Calculated properties

Calculations on ordered Al0.5In0.5 (Pmma) with DFT (PBEsol) yield a DOS near E_F (about ±0.4 eV) of 0.460 states/eV per atom.

With DFT-LDA, we obtain for Rb2AgLaCl6 (Fm-3m) (on the lattice of Cs2AgLaCl6) a computed minimum vertical band gap of 3.463 eV.

Calculations on AgLiMnAsTe4 (I-4) with DFT-LDA yield a DOS near E_F (about ±0.2 eV) of 0.245 states/eV per atom, a spin polarization ratio near the Fermi energy of 42.66 % and a largest local spin magnetic moment μ_spin of 3.874 μ_B.

Calculations on ScCoGa5 (P4/mmm) with DFT-LDA yield a volume per atom of 15.0 Å³/atom.

With DD-PBE0, we obtain for ScAg3As2O8 (C2/m) a computed energy gap of 3.09 eV.

Calculations on Fe5Al3 (Cmmm) (+1.5% uniaxial strain along [001], other dimensions held) with DFT (r2SCAN) (remark: doubtful: it relaxed to a cell whose proportions differ from the given one's by over 8%) yield a computed energy gap of 0.00 eV.

Calculations on ordered In0.8Al0.2P0.4Sb0.6 (C2) (+5.4% shear strain between [001] and [010]) with B3LYP yield a computed minimum vertical band gap of 1.082 eV.

Calculations on Mg2AgGaTe3Se (Cm) with hybrid DFT (HSE06) yield a heat of formation of -0.77 eV/atom.

With r2SCAN+SOC, we obtain for Y4Au3Zn (P4/mmm) a computed energy gap of 0.00 eV.

With Hartree-Fock, we obtain for TlCrIO6 (C2) (spins 120° spiral) (remark: doubtful: the k-mesh, or the interpolation on it, may be too coarse) a ΔE relative to the FM-initialised state of -4.219 meV per Cr atom.

Calculations on Bi2Ge2O7 (Fd-3m) (+1.2% uniaxial strain along [001]) with DD-r2SCANH yield a computed energy gap of 4.21 eV.

With DFT (r2SCAN), we obtain for Cs2NaSbO4 (I-4) a heat of formation of -1.73 eV/atom.

With OFR2, we obtain for MgWMn2B4 (Pmmm) a heat of formation of -0.26 eV/atom.

Calculations on Sc4HfCd5 (P4/mmm) with DFT (PBEsol) yield a heat of formation of -0.25 eV/atom.

With hybrid DFT (HSE06), we obtain for Ba2AgCu4Sb3 (P-4m2) (remark: doubtful) a DOS near E_F (about ±0.2 eV) of 0.201 states/eV per atom.

With vdW-DF-C09, we obtain for La2GaAl4Si (Amm2) (remark: doubtful) a DOS near E_F (about ±0.2 eV) of 0.303 states/eV per atom.

Calculations on CuAu-ordered In0.5Ga0.5P (-1.2% biaxial strain in the (001) plane) with PBEsol+D3(BJ) yield a computed energy gap of 1.01 eV. When In0.5Ga0.5P (phase not stated) is measured, the band gap is 1.83 eV (p-type).

Calculations on SiO2 (P2_1) with MS-PBEl (remark: doubtful) yield a hole conductivity effective mass (directional harmonic mean) of 2.230 mₑ.

Calculations on ordered Sn0.125Ge0.875Se0.125Te0.875 (Cm) with DFT (PBEsol) (remark: doubtful: the gap is so narrow that the bands may be crossed or inverted) yield a computed minimum vertical band gap of 0.018 eV.

With HISS+SOC, we obtain for VWB4 (Pmmm) a DOS near E_F (about ±0.2 eV) of 0.284 states/eV per atom.

Calculations on CoAl (P2_13) with DFT (PBEsol) yield a lattice parameter a of 4.545 Å, a density of 6.080 g/cm^3, a mean nearest-neighbour (NN) spacing of 2.360 Å and a shortest interatomic distance involving Co of 2.360 Å. In the lab, CoAl (Pm-3m) shows a density of 6.07 g/cm³ (pycnometric).

Calculations on Na2InBiI6 (R3) with DFT (r2SCAN) (remark: doubtful) yield an electron effective mass of 0.63 mₑ.

With DFT (PBEsol), we obtain for AuInGeS4 (I-4) a volume per atom of 23.3 Å³/atom.

Calculations on MoCoNi2Si5 (Imm2) with SOGGA11 yield a heat of formation of -0.25 eV/atom.

Calculations on ZnMoO3 (R3c) with DFT (PBEsol) yield a heat of formation of -1.64 eV/atom.

With HSE06+D3(BJ), we obtain for AgBr4 (C2/m) a computed energy gap of 0.00 eV.

With DFT (r2SCAN), we obtain for ordered Mg1.5Cd0.5Ag (P4/mmm) a density of 5.889 g/cm^3, a mean nearest-neighbour (NN) spacing of 2.877 Å, a lattice parameter a of 3.294 Å, a unit-cell edge length c of 10.42 Å and a mean distance between the cadmium site and the 8 closest atoms of 3.025 Å.

With hybrid DFT (HSE06), we obtain for ordered Ba0.5Ca0.5Mn2As2 (Pm) (-1% biaxial strain in the (001) plane) (remark: doubtful: the result may have an error that comes from the set-up or the analysis) a magnetic moment per atom of 0.02 μ_B/atom.

Calculations on ordered AlP0.4As0.2Sb0.4 (Cc) with DFT (PBEsol) (remark: doubtful: it relaxed to a cell whose proportions differ from the given one's by over 8%) yield a heat of formation of -0.32 eV/atom.

Calculations on InGa6P4Sb3 (Cm) (+1.5% uniaxial strain along [010]) with r2SCANh yield a strong optical absorption onset E_onset at 10 μm⁻¹ of 2.302 eV, a reflectance R at λ = 589 nm of 34.92 %, a RI at 589 nm of 3.858, a 589 nm extinction coefficient of 0.339, a RI at 193 nm of 1.388 and a 193 nm extinction coefficient of 2.844.

With DFT (PBEsol), we obtain for Ba3SrFe2O6 (C2) a heat of formation of -2.23 eV/atom.

Calculations on HfClI3 (P6_3mc) with DFT-LDA yield a computed energy gap of 3.04 eV.